Simulation summary

* Cd3 Pd4 (R$\bar{3}$): PET-OMAD-S (machine-learned potential) E$_{form}$ -0.37 eV atom⁻¹
* K2Na2PoSe (P4/nmm): DFT (LDA) E$_{form}$ -1.07 eV atom⁻¹
* Ag2 Bi1 In4 Sb1 Te4 (C222): DFT-PBEsol E$_{form}$ -0.14 eV atom⁻¹
* Bi2 Sb1 Te4 (Imma): MS-PBEl (remark: doubtful: it includes the strain energy of another functional's geometry) E$_{form}$ -0.13 eV atom⁻¹